| Formula | Space group | System | Functional | Remark | Result |
|---|---|---|---|---|---|
| α-Al2O3 | R-3c | vacancy on Al's site, charge -3, no free-carrier scattering, averaged over directions | HSE06 (partly with r²SCAN force constants) + T-matrix and Boltzmann transport | the same calculation in r2SCAN missed its lab check on dopants that give free carriers; the defect's scattering is probably a little low; the change in the bonds probably reaches beyond the atoms calculated; a lower structure may have been missed; this charge state may not be the stable one | 300 K lattice thermal conductivity at a defect density of 1E17 cm-3 37.3 W/m·K; lattice thermal conductivity at 300 K for a defect concentration of 1 × 10¹⁸ cm⁻³ 37.2 W/m·K; κ_lat(300 K) at a defect concentration of 1×10¹⁹ cm⁻³ 35.9 W/m·K; κ_latt(300 K) at a defect concentration of 1×10²⁰ cm⁻³ 28.3 W/m·K; phononic thermal conductivity at 300 K with 1 × 10²¹ defects per cubic centimetre 14.7 W/m·K |
| wurtzite GaN | P63mc | In on Ga's site, neutral, 1e20 defects/cm³ | PBEsol (partly with r²SCAN force constants) + T-matrix and Boltzmann transport | the same calculation in r2SCAN missed its lab check | phonon thermal conductivity normal to the c-axis at 300 K 142 W/m·K; phonon thermal conductivity parallel to the c-axis at T = 300 K 141 W/m·K |
| zinc-blende GaAs | F-43m | Sn on As's site, charge -1, no free-carrier scattering, 1e20 defects/cm³ | r²SCAN + T-matrix and Boltzmann transport | this method missed its lab check on dopants that give free carriers; the defect's scattering is probably a little low | k_L (T = 300 K, boundary scattering length 20 nm) 6.08 W/m·K; k_L (T = 300 K, boundary scattering length 100 nm) 12.5 W/m·K; k_L (T = 300 K, boundary scattering length 1000 nm) 22.4 W/m·K |
| 4H-SiC | P63mc | Sn on Si's site, 4H polytype, hexagonal (h) Si site, neutral, 1e20 defects/cm³ | r²SCAN + T-matrix and Boltzmann transport | this method missed its lab check | phonon thermal conductivity normal to the c-axis at 300 K 175 W/m·K; phonon thermal conductivity parallel to the c-axis at T = 300 K 152 W/m·K |
| AlN (aluminium nitride) | - | silicon replacing aluminum, direction-averaged, q = +1, n_def = 1e20 cm⁻³, carrier-phonon scattering not included | r²SCAN + T-matrix and Boltzmann transport | this method missed its lab check on dopants that give free carriers; the defect's scattering is probably a little low | lattice thermal conductivity κ_L at 300 K including only the force-constant perturbation of the defect 306 W/m·K |
| diamond cubic Si | Fd-3m | interstitial Pt, neutral | PBEsol (partly with r²SCAN force constants) + T-matrix and Boltzmann transport | the same calculation in r2SCAN missed its lab check; rough, as it's largely extrapolated to long waves; from a small supercell, whose images affect the defect strongly; rough, as an atom is too loosely held to be harmonic; rough, as it relaxed to another structure than r2SCAN's; that move may be an artifact of one k-point; rough, as its distortion may be an artifact of one k-point | phononic thermal conductivity at 300 K with 1 × 10²¹ defects per cubic centimetre 9.56 W/m·K |
| GaP (gallium(III) phosphide) | - | oxygen replacing phosphorus, charge state +1, free-carrier scattering neglected, defect concentration 1 × 10²⁰ cm⁻³ | HSE06 (partly with r²SCAN force constants) + T-matrix and Boltzmann transport | the same calculation in r2SCAN missed its lab check on dopants that give free carriers; the defect's scattering is probably a little low | lattice thermal conductivity κ_L at 300 K including only the force-constant perturbation of the defect 36.2 W/m·K |
| c-boron nitride | - | hydrogen interstitial, charge state +1, free-carrier scattering neglected, defect concentration 1 × 10²⁰ cm⁻³ | HSE06 (partly with r²SCAN force constants) + T-matrix and Boltzmann transport | the same calculation in r2SCAN missed its lab check on dopants that give free carriers; the defect's scattering is probably a little low; from a small supercell, whose images affect the defect strongly; rough, as an atom is too loosely held to be harmonic | k_L (T = 300 K, boundary scattering length 20 nm) 61.9 W/m·K; k_L (T = 300 K, boundary scattering length 100 nm) 163 W/m·K; k_L (T = 300 K, boundary scattering length 1000 nm) 305 W/m·K |
| MgO (magnesia) | - | cobalt replacing magnesium, charge state 0, 3 unpaired spins | HSE06 (partly with r²SCAN force constants) + T-matrix and Boltzmann transport | the same calculation in r2SCAN missed its lab check; leaves out scattering by the defect's spin or reorientation | 300 K lattice thermal conductivity at a defect density of 1E17 cm-3 54.8 W/m·K; lattice thermal conductivity at 300 K for a defect concentration of 1 × 10¹⁸ cm⁻³ 54.7 W/m·K; κ_lat(300 K) at a defect concentration of 1×10¹⁹ cm⁻³ 53.5 W/m·K; κ_latt(300 K) at a defect concentration of 1×10²⁰ cm⁻³ 46.1 W/m·K; phononic thermal conductivity at 300 K with 1 × 10²¹ defects per cubic centimetre 27.9 W/m·K |
| beta-trisilicon tetranitride | - | selenium replacing nitrogen, N position 2c on the triad axis, defect charge +1, n_defect = 1 × 10²⁰ cm⁻³, carrier–phonon scattering omitted, orientation-averaged | HSE06 (partly with r²SCAN force constants) + T-matrix and Boltzmann transport | the same calculation in r2SCAN missed its lab check on dopants that give free carriers; the defect's scattering is probably a little low; this method makes the pure crystal's conductivity far too high | k_L (T = 300 K, boundary scattering length 20 nm) 18.6 W/m·K; k_L (T = 300 K, boundary scattering length 100 nm) 36.1 W/m·K; k_L (T = 300 K, boundary scattering length 1000 nm) 57.7 W/m·K |
| cubic boron monoarsenide | - | phosphorus replacing boron, charge state +2, free-carrier scattering neglected, defect concentration 1 × 10²⁰ cm⁻³ | HSE06 (partly with r²SCAN force constants) + T-matrix and Boltzmann transport | the same calculation in r2SCAN missed its lab check on dopants that give free carriers; from a small supercell, whose images affect the defect strongly | lattice thermal conductivity at 300 K with defect scattering from the mass difference only 807 W/m·K; lattice thermal conductivity κ_L at 300 K including only the force-constant perturbation of the defect 343 W/m·K |
| diamond (carbon) | - | nickel interstitial, zero net charge | r²SCAN + T-matrix and Boltzmann transport | this method missed its lab check | 300 K lattice thermal conductivity at a defect density of 1E17 cm-3 2270 W/m·K; lattice thermal conductivity at 300 K for a defect concentration of 1 × 10¹⁸ cm⁻³ 2050 W/m·K; κ_lat(300 K) at a defect concentration of 1×10¹⁹ cm⁻³ 1260 W/m·K; κ_latt(300 K) at a defect concentration of 1×10²⁰ cm⁻³ 338 W/m·K |
| InP (indium(III) phosphide) | - | molybdenum replacing indium, charge state +1, 2 unpaired electrons, free-carrier scattering neglected, defect concentration 1 × 10²⁰ cm⁻³ | r²SCAN + T-matrix and Boltzmann transport | this method missed its lab check on dopants that give free carriers; leaves out scattering by the defect's spin or reorientation | lattice thermal conductivity at 300 K with defect scattering from the mass difference only 58.3 W/m·K |
| InAs (indium(III) arsenide) | - | tantalum replacing indium, charge state +2, free-carrier scattering neglected, defect concentration 1 × 10²⁰ cm⁻³ | PBEsol (partly with r²SCAN force constants) + T-matrix and Boltzmann transport | the same calculation in r2SCAN missed its lab check on dopants that give free carriers; the defect's scattering is probably a little low; the change in the bonds probably reaches beyond the atoms calculated; from a small supercell, whose images affect the defect strongly; the host's gap nearly or wholly closes in this functional | lattice thermal conductivity κ_L at 300 K including only the force-constant perturbation of the defect 11.6 W/m·K |
| bixbyite In2O3 | Ia-3 | H on O's site, charge +1, no free-carrier scattering, 1e20 defects/cm³ | HSE06 (partly with r²SCAN force constants) + T-matrix and Boltzmann transport | the same calculation in r2SCAN missed its lab check on dopants that give free carriers; rough, as an atom is too loosely held to be harmonic | lattice thermal conductivity at 300 K with defect scattering from the mass difference only 12.7 W/m·K |
| ZnO (zinc(II) oxide) | - | sulfur replacing oxygen, defect conc. 1E20/cm³, charge 0 | PBEsol (partly with r²SCAN force constants) + T-matrix and Boltzmann transport | the same calculation in r2SCAN missed its lab check | phonon thermal conductivity normal to the c-axis at 300 K 36.6 W/m·K; phonon thermal conductivity parallel to the c-axis at T = 300 K 40.3 W/m·K |